First-principles data

Li2TaNbO6 (space group R3), 1/1 superlattice; PBEsol; calculated band gap: 3.48 eV
Ta2Nb2AsP3 (space group Pm), 2/2 superlattice; PBEsol; calculated band gap: 0.00 eV
NaInSe2 (space group I-42d); PBEsol; calculated band gap: 1.39 eV
LiB (space group P6_3/mmc); WC; calculated band gap: 0.00 eV